[r2SCAN meta-GGA] Ca3Cu3Zn in Cmcm: D(EF) = 0.51 per eV per atom
[r2SCAN+rVV10 shifted to the HSE06 gap] CsTlGeBr4 in I4mm: zero-frequency electronic refractive index = 2.31, electronic dielectric constant = 5.35, real part of the complex refractive index at 589 nm = 2.43, zero-frequency electronic birefringence Δn(0) = 0.276, birefringence value (Δn) at λ = 589 nm = 0.294, energy at which direct absorption first reaches 1 per micrometre = 1.65 eV
[r2SCAN+rVV10] Rb3Ce3PaTe8 in R-3m: electron band mass = 36.00 m₀
[r2SCAN+rVV10] AgSn2Bi in R-3m, 119Sn nuclear gamma resonance (NGR) spectrum: Sn IS vs. CaSnO3 or SnO2 = 2.66 mm/s, electric quadrupole splitting at the tin nucleus = 0.68 mm/s, electric field gradient (EFG) Vzz at tin nuclei = -8.19 ×10²¹ V/m², EFG asymmetry parameter η at the Sn site = 0.00